Calculated properties

Calculations on an O atom (bonded to 1 In and 2 Ga; 3.36 Å from the defect) at an O vacancy holding one H (charge -1; as H on metal; the missing O was bonded to 1 In and 2 Ga; nearest metals Ga at 1.6 Å, In at 1.7 Å, Ga at 2.1 Å, Ga at 3.2 Å and Ga at 3.8 Å) in amorphous In-Ga-O with In:Ga = 1:2 with HSE06 on r2SCAN geometries (remark: such values missed their lab check; a learned potential made the glass; metals trap two of the electrons, and in HSE06 such forms are almost never as stable as charge +1) yield a ¹⁷O quadrupolar coupling constant C_Q of 5.21 MHz. Calculations on an O atom (bonded to 3 In and 1 Zn at 2.01 to 2.29 Å) in amorphous In-Ga-Zn oxide (In:Ga:Zn = 3:2:1) (defect-free, quenched sample 6) with r2SCAN with semicore states (remark: such values missed their lab check; a learned potential made the glass) yield a ¹⁷O quadrupolar coupling constant C_Q of 1.40 MHz. Calculations on an O atom (bonded to 2 In and 2 Zn; 3.20 Å from the defect) at an O vacancy (charge 0; the missing O was bonded to 4 In; nearest metals In at 1.7 Å, In at 2.4 Å, In at 2.5 Å, In at 2.8 Å and Zn at 3.7 Å) in amorphous In-Zn-O with In:Zn = 2:1 with LAK on r2SCAN geometries (remark: such values missed their lab check; a learned potential made the glass; includes a lasting rearrangement of the glass; the sign means little, as η is near 1) yield a ¹⁷O quadrupolar coupling constant C_Q of -1.16 MHz. Calculations on an O atom (bonded to 2 In and 2 Zn; 3.48 Å from the defect) at an O vacancy (charge +2; the missing O was bonded to 1 In and 2 Zn; nearest metals Zn at 2.2 Å, In at 2.2 Å, Zn at 2.2 Å, Zn at 2.5 Å and Zn at 2.8 Å) in amorphous In-Zn-O with In:Zn = 1:3 with HSE06 on r2SCAN geometries (remark: such values missed their lab check; a learned potential made the glass) yield a ¹⁷O quadrupolar coupling constant C_Q of 1.84 MHz. Calculations on an O atom (bonded to 3 In and 1 Zn; 2.53 Å from the defect) at interstitial H (charge -1; as a hydroxyl; nearest metals Zn at 2.4 Å, In at 2.6 Å, Ga at 2.6 Å, In at 2.7 Å and In at 2.9 Å) in amorphous In-Ga-Zn oxide (In:Ga:Zn = 3:1:1) with HSE06 on r2SCAN geometries (remark: such values missed their lab check; a learned potential made the glass; metals trap two of the electrons, and in HSE06 such forms are almost never as stable as charge +1; includes a lasting rearrangement of the glass) yield a ¹⁷O quadrupolar coupling constant C_Q of -2.32 MHz. Calculations on an O atom (bonded to 2 Ga and 1 Zn at 1.86 to 1.91 Å) in amorphous In-Ga-Zn oxide (In:Ga:Zn = 1:4:1) (defect-free, quenched sample 7) with r2SCAN with semicore states (remark: such values missed their lab check; a learned potential made the glass) yield a ¹⁷O quadrupolar coupling constant C_Q of 5.78 MHz. With LAK on r2SCAN geometries, we obtain for an O atom (bonded to 1 Ga and 3 Zn at 1.96 to 2.03 Å) in amorphous phase of In-Ga-Zn-O with 2:1:3 cation stoichiometry (undefected host, quenched structure no. 6) (remark: such values missed their lab check; a learned potential made the glass) a ¹⁷O quadrupolar coupling constant C_Q of -3.07 MHz. Calculations on an O atom (bonded to 1 Ga and 2 Zn; 3.40 Å from the defect) at interstitial H (charge -1; as a hydroxyl; nearest metals Zn at 2.2 Å, Zn at 2.3 Å, Zn at 2.3 Å, Zn at 2.4 Å and Zn at 2.5 Å) in amorphous Ga-Zn-O with Ga:Zn = 1:5 with LAK on r2SCAN geometries (remark: such values missed their lab check; a learned potential made the glass; it may ionize in a larger cell; metals trap two of the electrons, and in HSE06 such forms are almost never as stable as charge +1) yield a ¹⁷O quadrupolar coupling constant C_Q of 4.03 MHz. Calculations on an O atom (bonded to 1 Ga and 3 Zn; to 1 Ga and 2 Zn without the defect; 3.47 Å from the defect) at interstitial H (charge -1; as a hydroxyl; nearest metals Ga at 2.4 Å, Ga at 2.5 Å, Zn at 2.8 Å, Ga at 2.8 Å and Zn at 3.3 Å) in amorphous Ga-Zn-O with Ga:Zn = 1:2 with HSE06 on r2SCAN geometries (remark: such values missed their lab check; a learned potential made the glass; it may ionize in a larger cell; metals trap two of the electrons, and in HSE06 such forms are almost never as stable as charge +1; includes a lasting rearrangement of the glass) yield a ¹⁷O quadrupolar coupling constant C_Q of -2.15 MHz. With LAK on r2SCAN geometries, we obtain for an O atom (bonded to 1 In and 2 Ga at 1.82 to 2.13 Å) in amorphous In-Ga-O with In:Ga = 1:5 (undefected host, quenched structure no. 5) (remark: such values missed their lab check; a learned potential made the glass) a ¹⁷O quadrupolar coupling constant C_Q of 6.05 MHz. With HSE06 on r2SCAN geometries, we obtain for an O atom (bonded to 2 In and 2 Ga; to 1 In and 2 Ga without the defect; 3.37 Å from the defect) at an O vacancy (charge +2; the missing O was bonded to 1 In and 2 Ga; nearest metals Ga at 1.9 Å, In at 2.0 Å, Ga at 2.2 Å, In at 2.9 Å and Ga at 3.6 Å) in amorphous phase of In-Ga-Zn-O with 2:3:1 cation stoichiometry (remark: such values missed their lab check; a learned potential made the glass; includes a lasting rearrangement of the glass) a ¹⁷O quadrupolar coupling constant C_Q of -2.76 MHz. With r2SCAN with semicore states, we obtain for an O atom (bonded to 4 Zn at 1.90 to 2.36 Å) in amorphous In-Zn oxide (In:Zn = 1:1) (defect-free, quenched sample 5) (remark: such values missed their lab check; a learned potential made the glass) a ¹⁷O quadrupolar coupling constant C_Q of 2.38 MHz. With LAK on r2SCAN geometries, we obtain for an O atom (bonded to 2 In and 2 Zn; 3.11 Å from the defect) at an O vacancy (charge +2; the missing O was bonded to 2 In and 1 Zn; nearest metals In at 2.1 Å, Zn at 2.2 Å, In at 2.3 Å, Zn at 2.6 Å and Zn at 3.2 Å) in amorphous In-Zn-O with In:Zn = 1:2 (remark: such values missed their lab check; a learned potential made the glass) a ¹⁷O quadrupolar coupling constant C_Q of -2.95 MHz. With HSE06 on r2SCAN geometries, we obtain for an O atom (bonded to 3 Ga; 3.78 Å from the defect) at an O vacancy (charge 0; the missing O was bonded to 3 Ga; nearest metals Ga at 1.4 Å, Ga at 1.5 Å, Ga at 2.3 Å, Ga at 3.3 Å and Ga at 3.3 Å) in amorphous Ga2O3 (remark: such values missed their lab check; a learned potential made the glass) a ¹⁷O quadrupolar coupling constant C_Q of 4.70 MHz. Calculations on an O atom (bonded to 1 In and 2 Ga; 3.56 Å from the defect) at an O vacancy holding one H (charge +1; as H on metal; the missing O was bonded to 1 In, 1 Ga and 1 Zn; nearest metals Zn at 2.0 Å, Ga at 2.0 Å, In at 2.9 Å, Ga at 3.1 Å and Ga at 3.2 Å) in amorphous In-Ga-Zn oxide (In:Ga:Zn = 1:2:1) with r2SCAN meta-GGA (remark: such values missed their lab check; a learned potential made the glass) yield a ¹⁷O quadrupolar coupling constant C_Q of 4.77 MHz and an EFG asymmetry parameter η of 0.08. Calculations on an O atom (bonded to 3 Ga; 3.48 Å from the defect) at an O vacancy (charge +2; the missing O was bonded to 2 Ga and 1 Zn; nearest metals Ga at 2.0 Å, Ga at 2.3 Å, Zn at 2.5 Å, Ga at 3.1 Å and Ga at 3.4 Å) in amorphous Ga-Zn-O with Ga:Zn = 2:1 with HSE06 on r2SCAN geometries (remark: such values missed their lab check; a learned potential made the glass; includes a lasting rearrangement of the glass) yield a ¹⁷O quadrupolar coupling constant C_Q of 5.44 MHz. Calculations on an O atom (neighbours Ga at 1.80 Å (which has 4 O), Ga at 1.82 Å (5 O), Zn at 2.09 Å (5 O); 3.04 Å from the defect) at an O vacancy (charge +2; the missing O was bonded to 3 Ga; nearest metals Ga at 2.6 Å, Ga at 2.7 Å, Ga at 2.8 Å, Ga at 3.0 Å and Ga at 3.4 Å) in amorphous Ga-Zn oxide (Ga:Zn = 5:1) with HSE06 on r2SCAN geometries (remark: such values missed their lab check; a learned potential made the glass) yield a ¹⁷O quadrupolar coupling constant C_Q of 5.06 MHz and an EFG asymmetry parameter η of 0.89. With LAK on r2SCAN geometries, we obtain for an O atom (bonded to 4 In at 2.14 to 2.31 Å) in amorphous In-Ga-O with In:Ga = 2:1 (undefected host, quenched structure no. 4) (remark: such values missed their lab check; a learned potential made the glass) a ¹⁷O quadrupolar coupling constant C_Q of 3.87 MHz. Calculations on an O atom (bonded to 2 In and 1 Ga; 3.94 Å from the defect) at an O vacancy holding one H (charge -1; as H on metal; the missing O was bonded to 3 In and 1 Zn; nearest metals In at 1.7 Å, Zn at 1.7 Å, In at 2.1 Å, In at 2.5 Å and Ga at 3.6 Å) in amorphous InGaZnO4 with LAK on r2SCAN geometries (remark: such values missed their lab check; a learned potential made the glass; it may ionize in a larger cell; metals trap two of the electrons, and in HSE06 such forms are almost never as stable as charge +1) yield a ¹⁷O quadrupolar coupling constant C_Q of 4.93 MHz. Calculations on an O atom (bonded to 2 In and 2 Zn; to 1 In and 2 Zn without the defect; 3.66 Å from the defect) at interstitial H (charge -1; as a hydroxyl; nearest metals In at 2.4 Å, Zn at 2.5 Å, In at 2.7 Å, In at 2.9 Å and In at 2.9 Å) in amorphous In-Zn oxide (In:Zn = 5:1) with LAK on r2SCAN geometries (remark: such values missed their lab check; a learned potential made the glass; it may ionize in a larger cell; metals trap two of the electrons, and in HSE06 such forms are almost never as stable as charge +1) yield a ¹⁷O quadrupolar coupling constant C_Q of 1.84 MHz. With r2SCAN meta-GGA, we obtain for an O atom (bonded to 1 In, 1 Ga and 2 Zn; 3.24 Å from the defect) at an O vacancy holding one H (charge -1; as H on metal; the missing O was bonded to 1 In, 1 Ga and 2 Zn; nearest metals Ga at 1.5 Å, Zn at 1.9 Å, In at 2.0 Å, Zn at 2.7 Å and Zn at 2.8 Å) in amorphous In-Ga-Zn oxide (In:Ga:Zn = 5:1:6) (remark: such values missed their lab check; a learned potential made the glass; it may ionize in a larger cell; metals trap two of the electrons, and in HSE06 such forms are almost never as stable as charge +1) a ¹⁷O quadrupolar coupling constant C_Q of -3.43 MHz and an EFG asymmetry parameter η of 0.66. With r2SCAN meta-GGA, we obtain for an O atom (bonded to 1 Ga and 3 Zn; to 1 Ga and 2 Zn without the defect; 1.92 Å from the defect) at an O vacancy holding one H (charge -1; as H on metal; the missing O was bonded to 1 Ga and 3 Zn; nearest metals Zn at 1.7 Å, Zn at 1.9 Å, Ga at 2.2 Å, Zn at 2.6 Å and Ga at 3.2 Å) in amorphous Ga-Zn oxide (Ga:Zn = 1:1) (remark: such values missed their lab check; a learned potential made the glass; metals trap two of the electrons) a ¹⁷O quadrupolar coupling constant C_Q of -3.50 MHz and an EFG asymmetry parameter η of 0.42.